At the ωB97X-D3(BJ) level, the Al(CH<sub>3</sub>)<sub>3</sub> + HCOOH → Al(HCOO)(CH<sub>3</sub>)<sub>2</sub> + CH<sub>4</sub> TS (protolysis, gas phase) (on the S = 0 spin surface) shows a H···C separation in the nascent bond of 1.49 angstrom and a Mayer bond order between the bond-forming H and C atoms of 0.38.
According to ωB97X-D3(BJ), the transition state of the gas-phase protolysis CoCp(CO)2 + HI → CoI(CO)2 + CpH (on the S = 0 spin surface) has a H···C separation in the nascent bond of 1.29 angstrom and a Mayer bond order between the bond-forming H and C atoms of 0.53.